β-cristobalite silica [I-42d], (110)-plane biaxial strain: +4.5% by optB88-vdW -> wavenumber of the lowest-lying optical phonon at the Brillouin zone centre (negative if imaginary) 127.8 cm^-1
SrPd3Au2 [P6/mmm] by GGA-PBEsol -> wavenumber of the lowest-lying optical phonon at the Brillouin zone centre (negative if imaginary) 40.52 cm^-1, ρ_ab (phonon-limited, 300 K) 26.26 μΩ-cm, phonon contribution to the c-axis resistivity at 300 K 10.31 μΩ-cm, EPC constant λ 0.272, mean free path of electrons at 300 K 10.75 nm
HfFeIrZn [F-43m], constrained to the TiFeIrZn lattice by LDA -> wavenumber of the lowest-lying optical phonon at the Brillouin zone centre (negative if imaginary) 194.2 cm^-1
Nb2OsNiSn2 [I-42d] by PET-OMat-S (machine-learned potential) -> wavenumber of the lowest-lying optical phonon at the Brillouin zone centre (negative if imaginary) 85.50 cm^-1
downeyite (selenium dioxide), sheared by +0.75% between the [110] and [001] axes by r2SCAN+D3(BJ) -> wavenumber of the lowest-lying optical phonon at the Brillouin zone centre (negative if imaginary) 47.72 cm^-1
VGe2 (vanadium digermanide) [I4/mmm] by HSE12s+SOC -> wavenumber of the lowest-lying optical phonon at the Brillouin zone centre (negative if imaginary) 166.4 cm^-1
HgMg5S3Se3 [P3m1] by PET-OMat-S+D3(BJ) (machine-learned potential) -> wavenumber of the lowest-lying optical phonon at the Brillouin zone centre (negative if imaginary) 21.48 cm^-1
NiB4 [R-3m], (0001)-plane biaxial strain: +1% by MACE-MPA-0 (machine-learned potential) -> wavenumber of the lowest-lying optical phonon at the Brillouin zone centre (negative if imaginary) 200.0 cm^-1
Na3Au2Br [P4/mmm] by GGA-PBEsol -> wavenumber of the lowest-lying optical phonon at the Brillouin zone centre (negative if imaginary) 39.38 cm^-1
Ca4N2HI [R-3m] by GGA-PBEsol -> wavenumber of the lowest-lying optical phonon at the Brillouin zone centre (negative if imaginary) 64.95 cm^-1, mean clamped-ion dielectric constant 5.724, directionally averaged long-wavelength refractive index 2.392, Δn (n_e − n_o) -0.011
Sr2BiF2 [I4/mmm] by GAM -> wavenumber of the lowest-lying optical phonon at the Brillouin zone centre (negative if imaginary) 69.86 cm^-1
Ag2ZnSiS4 [I-4] by GGA-PBEsol -> wavenumber of the lowest-lying optical phonon at the Brillouin zone centre (negative if imaginary) 32.30 cm^-1, mean clamped-ion dielectric constant 6.936, directionally averaged long-wavelength refractive index 2.634